[r2SCAN] V_O near the interfaces of SiO2 on polar-terminated Al0.25Ga0.75N, 4.7 Å into the amorphous SiO2 from interface 2, the N face, (000-1), of Al0.25Ga0.75N against SiO2, at a site bonded to 2 Si (remark: one site in one model; its rebonding leaves an atom further out short of a bond; the same calculation in HSE06 missed its lab check): ε(+2/0) − E_VBM, Al0.25Ga0.75N = 0.91 eV
[HISS] Ga vacancy near the interface of Si3N4 on the polar faces of Al0.25Ga0.75N, 5.8 Å into the Al0.25Ga0.75N from interface 1, the metal face, (0001), of Al0.25Ga0.75N against Si3N4, at a site bonded to 4 N (remark: one site in one model; a metastable level in HSE06; the defect moves or rebonds away from this site; the same calculation in HSE06 missed its lab check): ε(+3/0) − E_VBM, Al0.25Ga0.75N = 1.51 eV
[TASK] interstitial O near the interface of Al2O3 on Al0.25Ga0.75N(0001), 3.8 Å into the amorphous Al2O3 from interface 1, the Ga face, (0001), of Al0.25Ga0.75N against Al2O3, bonded to 2 Al + 1 O at charge 0, bonded to 3 Al at charge -2 (remark: one site in one model; the same calculation in HSE06 missed its lab check): ε(0/-2) − E_VBM, Al0.25Ga0.75N = 0.79 eV